Q: What does optB88-vdW//rev-vdW-DF2 give for the surface step ZrBr4* + SiCl3* → ZrBr3* + SiBrCl3* at the Si-terminated (021) surface of ZrSi2 (axes c < a < b) (remark: this method puts whole depositions too far uphill)?
A: The reaction energy with each species adsorbed separately is 0.96 eV.

Task: estimate the r2SCAN+rVV10 result for the reaction Mg-O + HF → Mg-F + H-O of one molecule with one Mg-O bond in amorphous phase of CaMgSi2O6 (magnesium–oxygen bond of 1.92 Å taken as representative, attacked magnesium with 4 O neighbours, leaving oxygen bonded to 1 Si, 1 Mg and 1 Ca at 128° and 133° to the bond) (remark: this method missed its lab check on reaction energies; a learned potential made the glass; other bonds change too; the search is unsure in glasses with a metal; the molecule falls apart with no barrier; the attacked bond doesn't fully break).
Answer: reaction energy relative to the gas-phase molecule and the pristine glass (negative = exothermic) -0.46 eV

Q: What does rev-vdW-DF2//r2SCAN+rVV10 give for the etch step (*N)2SiF2 + COF2(g) → (*N)SiF3 + *N(COF) (COF2 breaking the Si-N back bond; once the site has reacted with 1 HF; the site also has a dative bond to *NH2) on β-Si3N4(0001) with F and NH coverages of 6.0 and 6.0 nm⁻² (1.50 nm² surface cell) (remark: not checked against measurements; other bonds change too)?
A: The reaction energy ΔE at the best site identified (product minus isolated reactants) is -0.26 eV.

Task: estimate the r2SCAN+rVV10//rev-vdW-DF2 result for the reaction SiCl3I* → SiCl3* + I* on Ni/Si-terminated NiSi(010) (axes b < a < c) (remark: not checked against measurements).
Answer: reaction energy with each species adsorbed separately -1.63 eV

Task: estimate the r2SCAN+rVV10//rev-vdW-DF2 result for the reaction HI* → H* + I* on Ru(0001) precovered with 2.9 tmm per nm² (1.02 nm² cell, tmm: trimethylenemethane) (remark: not checked against measurements).
Answer: reaction energy with each species adsorbed separately -2.62 eV

Q: What does PBE0-D3(BJ) on r2SCAN+rVV10 geometries give for the reaction In-O + NH3 → In-NH2 + H-O of one molecule with one In-O bond in amorphous phase of In2O3 (at a 2.15 Å bond chosen for low product energy, attacked In: 6 O, leaving O: 4 In at 95°, 103° and 124° to the bond) (remark: the same calculation in r2SCAN+rVV10 missed its lab check on reaction energies; a learned potential made the glass; other bonds change too; the search is unsure in glasses with a metal)?
A: The reaction energy relative to the gas-phase molecule and the pristine glass (negative = exothermic) is -0.28 eV.

Q: What does HSE06-D3(BJ)//r2SCAN+rVV10 give for the reaction O-H* + O-Ti(NMe2)3* → (O)2Ti(NMe2)2* + HNMe2 (later ligand exchange; following O-H* + Ti(NMe2)4 → O-Ti(NMe2)3* + HNMe2; the grafted Ti is bonded to one O and one OH of the surface) on hydroxylated hexagonal La2O3(0001) surface with 10.0 OH/nm² (1.20 nm² surface cell) (remark: not checked against measurements)?
A: The energy change of reaction up to the adsorbed products is 0.14 eV.

Q: What does r2SCAN+rVV10//rev-vdW-DF2 give for the cleavage of CH3Cl* into CH3* and Cl* on Al/Cu-terminated η2-CuAl(001) (setting with b shortest and a longest) (remark: not checked against measurements)?
A: The reaction energy with each species adsorbed separately is -2.26 eV.